DFT results

missing arsenic atom near the interface of In0.5Al0.5As coherently grown on In0.5Ga0.5As(001), 0.7 Å into the In0.5Ga0.5As from interface 1, at a site bonded to 1 Al + 1 Ga + 2 In
functional: HISS
remark: one site in one model; one charge is only metastable; the same calculation in HSE06 missed its lab check
+3/+1 CTL relative to the In0.5Ga0.5As VBM: -0.13 eV
+2/+1 CTL relative to the In0.5Ga0.5As VBM: -0.41 eV
+1/0 CTL relative to the In0.5Ga0.5As VBM: 0.98 eV
+1/-1 CTL relative to the In0.5Ga0.5As VBM: 0.98 eV
0/-1 CTL relative to the In0.5Ga0.5As VBM: 0.98 eV
-1/-2 CTL relative to the In0.5Ga0.5As VBM: 1.43 eV

near-interfacial As DB site (backed by one In and two Ga) with hydrogen added to it in the Al2O3/In0.5Ga0.5As(110) heterostructure, distance into In0.5Ga0.5As from interface 1: 0.6 Å (upper (110) face of In0.5Ga0.5As, Al2O3 overlayer)
functional: r²SCAN
remark: one site in one model; one charge is only metastable; a lower structure may be missing; the carrier is trapped on other atoms nearby; the same calculation in HSE06 missed its lab check
+1/0 CTL relative to the In0.5Ga0.5As VBM: -0.24 eV